Calculated properties

1. Mo(110), with half a layer of O in threefold hollows (2×1), surface Mo atom (bonded to 2 O and 10 Mo, and to O of the adsorbate; 1.1 Å below the adsorbate-free surface's top heavy atom) beside intact adsorbed W(CO)6, coverage 0.89 per nm²: r²SCAN on r²SCAN+rVV10 geometries (remark: at best metastable, as a reacted form is lower) initial-state Bader charge of Mo (no core hole) 0.68 e, Bader charge on Mo in the core-hole state, including the charge of the hole 0.22 e